| compound | symmetry | functional | mean density of states in a window of roughly ±0.4 eV centred on E_F [states/eV per atom] |
|---|---|---|---|
| Ge2Si9C | P3m1 | PBE+D3 | 0.078 |